Computed values

ordered Hf0.2Ti0.8N (space group No. 87) was studied in r2SCAN meta-GGA, where its formation energy equals -1.91 eV/atom.

Bi3CsHf12In3 (space group No. 166) was studied in r2SCAN+rVV10, where its formation energy equals -0.25 eV/atom.

Within DFT (PBEsol), La3Mg3Ni2Zn (space group P-62m) is found to have a calculated band gap of 0.00 eV.

N38Zr37 (01-12) (space group No. 148) was studied in r2SCAN meta-GGA, where its surface energy equals 2.41 J/m2.